{"compound": "silanol-terminated SiO₂ (α-cristobalite, (101) face) with 4.9 single ≡Si–OH sites per nm²", "system": "C atom (in C4H13N2Si; bonded to 3 H and N; one of 4 alike) of the adsorbed product of the step O-H* + SiH(NMe2)3 → O-SiH(NMe2)2* + HNMe2, θ = 0.61 nm⁻²", "method": "PBEsol ΔSCF on r2SCAN+rVV10 geometries", "remark": "its lab check passed, but had no case like this; the product may have lower forms", "C 1s binding energy (referenced to the vacuum level of the adsorbate-free surface, calibrated to one measured line) [eV]": 291.15}